DFT results

[HSE06 (partly with r²SCAN force constants) + T-matrix and Boltzmann transport] alpha-Al₂O₃ (space group R3̄c), W substitutional on Al (WAl), neutral charge state, spin moment 3 μB, orientationally averaged (remark: the same calculation in r2SCAN missed its lab check; leaves out scattering by the defect's spin or reorientation; may not be converged in the phonon mesh): κ_lat(300 K) at a defect concentration of 1×10¹⁷ cm⁻³ = 37.3 W m-1 K-1, lattice component of the thermal conductivity at 300 K with 1 × 10¹⁸ defects per cm³ = 37.0 W m-1 K-1, phonon contribution to the thermal conductivity at 300 K with 1 × 10¹⁹ defects per cm³ = 34.4 W m-1 K-1, lattice contribution to the thermal conductivity at 300 K with 1 × 10²⁰ defects per cm³ = 24.7 W m-1 K-1, 300 K lattice thermal conductivity at a defect density of 1E21 cm-3 = 10.7 W m-1 K-1
[PBEsol (partly with r²SCAN force constants) + T-matrix and Boltzmann transport] monoclinic HfO₂, Nb substitutional on Hf (NbHf), charge state +1, free-carrier scattering neglected, defect concentration 1×10²⁰ cm⁻³, lattice parameters a < b < c (remark: the same calculation in r2SCAN missed its lab check on dopants that give free carriers; the defect's scattering is probably a little low; the host's anharmonic force constants fit less well than usual): lattice thermal conductivity along the a axis at 300 K = 12.4 W m-1 K-1, κL along b at 300 K = 14.3 W m-1 K-1, phonon thermal conductivity normal to the (001) plane at 300 K = 10.8 W m-1 K-1
[PBEsol (partly with r²SCAN force constants) + T-matrix and Boltzmann transport] cubic InAs (space group F4̄3m), N substitutional on As (NAs), neutral, defect concentration 1 × 10²⁰ cm⁻³ (remark: the same calculation in r2SCAN missed its lab check; the host's gap nearly or wholly closes in this functional): lattice thermal conductivity at 300 K with defect scattering from the mass difference only = 18.6 W m-1 K-1, lattice thermal conductivity κL at 300 K including only the force-constant perturbation of the defect = 16.5 W m-1 K-1
[HSE06 (partly with r²SCAN force constants) + T-matrix and Boltzmann transport] 4H-SiC, Pd substitutional on C (PdC), 4H polytype, C(h) site, q = +2, no phonon-carrier scattering, directionally averaged (remark: the same calculation in r2SCAN missed its lab check on dopants that give free carriers; the defect's scattering is probably a little low; from a small supercell, whose images affect the defect strongly): κ_lat(300 K) at a defect concentration of 1×10¹⁷ cm⁻³ = 469 W m-1 K-1, lattice component of the thermal conductivity at 300 K with 1 × 10¹⁸ defects per cm³ = 451 W m-1 K-1, phonon contribution to the thermal conductivity at 300 K with 1 × 10¹⁹ defects per cm³ = 370 W m-1 K-1, lattice contribution to the thermal conductivity at 300 K with 1 × 10²⁰ defects per cm³ = 167 W m-1 K-1
[HSE06 (partly with r²SCAN force constants) + T-matrix and Boltzmann transport] zinc-blende GeSi (space group F-43m), interstitial Mg, ordered model, charge +2, no free-carrier scattering, 1e20 defects/cm³ (remark: the same calculation in r2SCAN missed its lab check on dopants that give free carriers; the real, disordered material conducts heat much less well): phonon thermal conductivity at 300 K including only the defect's force-constant perturbation and not its mass = 95.7 W m-1 K-1
[r²SCAN + T-matrix and Boltzmann transport] cubic BAs (space group F-43m), Cr on B's site, charge +1, 2 unpaired electrons, no free-carrier scattering, 1e20 defects/cm³ (remark: this method missed its lab check on dopants that give free carriers; leaves out scattering by the defect's spin or reorientation): phonon thermal conductivity at 300 K with mean free paths limited to 20 nm by boundary scattering = 17.2 W m-1 K-1, phonon thermal conductivity at 300 K with mean free paths limited to 100 nm by boundary scattering = 41.5 W m-1 K-1, phonon thermal conductivity at 300 K with mean free paths limited to 1000 nm by boundary scattering = 73.4 W m-1 K-1
[PBEsol (partly with r²SCAN force constants) + T-matrix and Boltzmann transport] B1 MgO, Ge substitutional on Mg (GeMg), uncharged (remark: the same calculation in r2SCAN missed its lab check): κ_lat(300 K) at a defect concentration of 1×10¹⁷ cm⁻³ = 54.2 W m-1 K-1, lattice component of the thermal conductivity at 300 K with 1 × 10¹⁸ defects per cm³ = 54.0 W m-1 K-1, phonon contribution to the thermal conductivity at 300 K with 1 × 10¹⁹ defects per cm³ = 52.0 W m-1 K-1, lattice contribution to the thermal conductivity at 300 K with 1 × 10²⁰ defects per cm³ = 41.3 W m-1 K-1, 300 K lattice thermal conductivity at a defect density of 1E21 cm-3 = 20.5 W m-1 K-1
[HSE06 (partly with r²SCAN force constants) + T-matrix and Boltzmann transport] GaInZnO₄ (space group R3m), P substitutional on In (PIn), ordered structure, +2 charge state, defect concentration 1×10²⁰ cm⁻³, electron-phonon scattering neglected (remark: the same calculation in r2SCAN missed its lab check on dopants that give free carriers; the defect's scattering is probably a little low; the real, disordered material conducts heat much less well): 300 K lattice thermal conductivity k⊥c = 21.8 W m-1 K-1, lattice thermal conductivity along the c axis at 300 K = 16.2 W m-1 K-1
[PBEsol (partly with r²SCAN force constants) + T-matrix and Boltzmann transport] C (space group Fd3̄m), substitutional Se dopant (SeC), defects of charge +2, ignoring scattering from mobile carriers (remark: the same calculation in r2SCAN missed its lab check on dopants that give free carriers; rough, as it's largely extrapolated to long waves; from a small supercell, whose images affect the defect strongly): 300 K lattice thermal conductivity at a defect density of 1E21 cm-3 = 164 W m-1 K-1
[HSE06 (partly with r²SCAN force constants) + T-matrix and Boltzmann transport] bixbyite In₂O₃ (space group Ia3̄), Cu substitutional on In (CuIn), In site with S₆ symmetry, neutral charge state, 2 unpaired electrons, defect concentration 1×10²⁰ cm⁻³ (remark: the same calculation in r2SCAN missed its lab check; leaves out scattering by the defect's spin or reorientation): phonon thermal conductivity at 300 K with mean free paths limited to 20 nm by boundary scattering = 3.66 W m-1 K-1, phonon thermal conductivity at 300 K with mean free paths limited to 100 nm by boundary scattering = 6.00 W m-1 K-1, phonon thermal conductivity at 300 K with mean free paths limited to 1000 nm by boundary scattering = 9.95 W m-1 K-1
[HSE06 (partly with r²SCAN force constants) + T-matrix and Boltzmann transport] wurtzite GaN (space group P6₃mc), Cl substitutional on N (ClN), +2 charge state, 1 × 10²⁰ defects per cm³, excluding scattering by free carriers, isotropic average (remark: the same calculation in r2SCAN missed its lab check on dopants that give free carriers; the defect's scattering is probably a little low): phonon thermal conductivity at 300 K with mean free paths limited to 20 nm by boundary scattering = 15.4 W m-1 K-1, phonon thermal conductivity at 300 K with mean free paths limited to 100 nm by boundary scattering = 32.3 W m-1 K-1, phonon thermal conductivity at 300 K with mean free paths limited to 1000 nm by boundary scattering = 63.2 W m-1 K-1
[PBEsol (partly with r²SCAN force constants) + T-matrix and Boltzmann transport] zinc-blende GaAs (space group F4̄3m), Mo substitutional on Ga (MoGa), charge state -1, free-carrier scattering neglected, defect concentration 1 × 10²⁰ cm⁻³ (remark: the same calculation in r2SCAN missed its lab check on dopants that give free carriers; the change in the bonds probably reaches beyond the atoms calculated; from a small supercell, whose images affect the defect strongly; sensitive to a small gap between the defect's levels): lattice thermal conductivity at 300 K with defect scattering from the mass difference only = 33.8 W m-1 K-1
[PBEsol (partly with r²SCAN force constants) + T-matrix and Boltzmann transport] zinc-blende BN, Si substitutional on N (SiN), q = +2, S = 3/2, without phonon–carrier scattering, n_def = 1×10²⁰ cm⁻³ (remark: the same calculation in r2SCAN missed its lab check on dopants that give free carriers; leaves out scattering by the defect's spin or reorientation; from a small supercell, whose images affect the defect strongly): lattice thermal conductivity at 300 K with defect scattering from the mass difference only = 619 W m-1 K-1
[HSE06 (partly with r²SCAN force constants) + T-matrix and Boltzmann transport] β-Si₃N₄, Li in an interstitial position (Liᵢ), defects of charge +1, no scattering by free electrons or holes, mean over crystal directions (remark: the same calculation in r2SCAN missed its lab check on dopants that give free carriers; the defect's scattering is probably a little low; this method makes the pure crystal's conductivity far too high; rough, as an atom is too loosely held to be harmonic): κ_lat(300 K) at a defect concentration of 1×10¹⁷ cm⁻³ = 204 W m-1 K-1, lattice component of the thermal conductivity at 300 K with 1 × 10¹⁸ defects per cm³ = 204 W m-1 K-1, phonon contribution to the thermal conductivity at 300 K with 1 × 10¹⁹ defects per cm³ = 200 W m-1 K-1, lattice contribution to the thermal conductivity at 300 K with 1 × 10²⁰ defects per cm³ = 175 W m-1 K-1, 300 K lattice thermal conductivity at a defect density of 1E21 cm-3 = 104 W m-1 K-1
[HSE06 (partly with r²SCAN force constants) + T-matrix and Boltzmann transport] wurtzite AlN, B in an interstitial position (Bᵢ), +1 charge state, 1 × 10²⁰ defects per cm³, excluding scattering by free carriers, isotropic average (remark: the same calculation in r2SCAN missed its lab check on dopants that give free carriers; the defect's scattering is probably a little low): phonon thermal conductivity at 300 K with mean free paths limited to 20 nm by boundary scattering = 26.9 W m-1 K-1, phonon thermal conductivity at 300 K with mean free paths limited to 100 nm by boundary scattering = 53.7 W m-1 K-1, phonon thermal conductivity at 300 K with mean free paths limited to 1000 nm by boundary scattering = 93.5 W m-1 K-1
[r²SCAN + T-matrix and Boltzmann transport] α-Ga₂O₃, Sn substitutional on Ga (SnGa), +1 charge state, 1 × 10²⁰ defects per cm³, excluding scattering by free carriers, isotropic average (remark: this method missed its lab check on dopants that give free carriers): lattice thermal conductivity at 300 K with defect scattering from the mass difference only = 15.7 W m-1 K-1
[HSE06 (partly with r²SCAN force constants) + T-matrix and Boltzmann transport] zinc-blende AlAs (space group F-43m), interstitial Ni, neutral (remark: the same calculation in r2SCAN missed its lab check; rough, as an atom is too loosely held to be harmonic): κ_lat(300 K) at a defect concentration of 1×10¹⁷ cm⁻³ = 99.8 W m-1 K-1, lattice component of the thermal conductivity at 300 K with 1 × 10¹⁸ defects per cm³ = 97.0 W m-1 K-1, phonon contribution to the thermal conductivity at 300 K with 1 × 10¹⁹ defects per cm³ = 78.2 W m-1 K-1, lattice contribution to the thermal conductivity at 300 K with 1 × 10²⁰ defects per cm³ = 37.3 W m-1 K-1, 300 K lattice thermal conductivity at a defect density of 1E21 cm-3 = 14.1 W m-1 K-1
[PBEsol (partly with r²SCAN force constants) + T-matrix and Boltzmann transport] zinc-blende GaP, C substitutional on Ga (CGa), charge state +1, free-carrier scattering neglected, defect concentration 1 × 10²⁰ cm⁻³ (remark: the same calculation in r2SCAN missed its lab check on dopants that give free carriers; the defect's scattering is probably a little low): lattice thermal conductivity κL at 300 K including only the force-constant perturbation of the defect = 61.1 W m-1 K-1
[HSE06 (partly with r²SCAN force constants) + T-matrix and Boltzmann transport] diamond cubic Si, substitutional Ta dopant (TaSi), charge state +1, off-center Ta, free-carrier scattering neglected (remark: the same calculation in r2SCAN missed its lab check on dopants that give free carriers; rough, as it's largely extrapolated to long waves; from a small supercell, whose images affect the defect strongly): 300 K lattice thermal conductivity at a defect density of 1E21 cm-3 = 14.4 W m-1 K-1
[r²SCAN + T-matrix and Boltzmann transport] alpha-BeO, Zn substitutional on Be (ZnBe), charge state 0, defect concentration 1×10²⁰ cm⁻³, orientational average (remark: this method missed its lab check): phonon thermal conductivity at 300 K with mean free paths limited to 20 nm by boundary scattering = 44.7 W m-1 K-1, phonon thermal conductivity at 300 K with mean free paths limited to 100 nm by boundary scattering = 95.4 W m-1 K-1, phonon thermal conductivity at 300 K with mean free paths limited to 1000 nm by boundary scattering = 142 W m-1 K-1
[PBEsol (partly with r²SCAN force constants) + T-matrix and Boltzmann transport] zinc-blende InP (space group F4̄3m), F substitutional on P (FP), charge state +2, off-center F, free-carrier scattering neglected, defect concentration 1×10²⁰ cm⁻³ (remark: the same calculation in r2SCAN missed its lab check on dopants that give free carriers; the defect's scattering is probably a little low; rough, as an atom is too loosely held to be harmonic): phonon thermal conductivity at 300 K with mean free paths limited to 20 nm by boundary scattering = 3.01 W m-1 K-1, phonon thermal conductivity at 300 K with mean free paths limited to 100 nm by boundary scattering = 4.98 W m-1 K-1, phonon thermal conductivity at 300 K with mean free paths limited to 1000 nm by boundary scattering = 6.91 W m-1 K-1
[r²SCAN + T-matrix and Boltzmann transport] rutile SnO₂ (space group P4₂/mnm), Hf substitutional on Sn (HfSn), neutral, defect concentration 1 × 10²⁰ cm⁻³ (remark: this method missed its lab check): 300 K lattice thermal conductivity k⊥c = 33.4 W m-1 K-1, lattice thermal conductivity along the c axis at 300 K = 48.5 W m-1 K-1
[PBEsol (partly with r²SCAN force constants) + T-matrix and Boltzmann transport] wurtzite InN (space group P63mc), H on N's site, charge +2, no free-carrier scattering, 1e20 defects/cm³ (remark: the same calculation in r2SCAN missed its lab check on dopants that give free carriers; the defect's scattering is probably a little low; the host's gap nearly or wholly closes in this functional; rough, as an atom is too loosely held to be harmonic): 300 K lattice thermal conductivity k⊥c = 38.6 W m-1 K-1, lattice thermal conductivity along the c axis at 300 K = 39.2 W m-1 K-1